Calculated properties

With r2SCAN with a full core hole, we obtain for an O atom (neighbours Ga at 1.82 Å (which has 4 O), Ga at 1.87 Å (5 O), Zn at 1.94 Å (4 O)) in amorphous InGaZnO_x (In/Ga/Zn molar ratio 1/4/1) (melt-quench model no. 6, without defects, 1 eV smearing, energy calibration from the experimental ZnO peak position) (remark: not checked against measurements; a learned potential made the glass) a X-ray absorption cross-section σ at O K-edge peak 1 of 4 of 0.95 Mb, a maximum cross-section σ_max of O K-edge absorption peak 2 of 4 of 0.85 Mb, a σ_abs at the 3rd of 4 O K-edge peaks of 0.54 Mb and an O K-edge XAS intensity at the top of peak 4 of 4 (as a cross section) of 0.42 Mb.
With r2SCAN with half a core hole, we obtain for an O atom (of a hydroxyl; neighbours Zn at 2.01 Å (which has 4 O), Zn at 2.10 Å (4 O), In at 2.15 Å (5 O); H at 0.997 Å; 1.0 Å from the defect) at interstitial H (charge +1; as a hydroxyl; nearest metals Zn at 2.4 Å, Zn at 2.4 Å, Zn at 2.5 Å, Zn at 2.6 Å and Zn at 2.7 Å) in indium zinc oxide (amorphous, 1 In per 5 Zn) (broadening width 1 eV, energies corrected to reproduce the experimental peak in ZnO) (remark: not checked against measurements; a learned potential made the glass; includes a lasting rearrangement of the glass) a X-ray absorption cross-section σ at O K-edge peak 1 of 3 of 0.88 Mb, a maximum cross-section σ_max of O K-edge absorption peak 2 of 3 of 0.98 Mb and a σ_abs at the 3rd of 3 O K-edge peaks of 1.60 Mb.
Calculations on an O atom (neighbours Ga at 1.88 Å (which has 4 O), Ga at 1.90 Å (5 O), Zn at 1.96 Å (4 O)) in amorphous In-Ga-Zn oxide (In:Ga:Zn = 2:1:3) (defect-free, quenched sample 3, 1 eV broadening, energy scale calibrated to ZnO's measured peak) with r2SCAN with a full core hole (remark: not checked against measurements; a learned potential made the glass) yield a X-ray absorption cross-section σ at O K-edge peak 1 of 2 of 1.09 Mb and a maximum cross-section σ_max of O K-edge absorption peak 2 of 2 of 0.87 Mb.
Calculations on an O atom (neighbours Zn at 1.96 Å (which has 4 O), In at 2.10 Å (6 O), Zn at 2.14 Å (4 O), In at 2.20 Å (5 O)) in non-crystalline InGaZnO4 formed by cooling at 3 kelvin per picosecond (melt-quench model no. 6, without defects, 1 eV smearing, energy calibration from the experimental ZnO peak position) with LAK with a full core hole on r2SCAN geometries (remark: not checked against measurements; a learned potential made the glass) yield a X-ray absorption cross-section σ at O K-edge peak 1 of 3 of 0.91 Mb, a maximum cross-section σ_max of O K-edge absorption peak 2 of 3 of 0.93 Mb and a σ_abs at the 3rd of 3 O K-edge peaks of 0.32 Mb.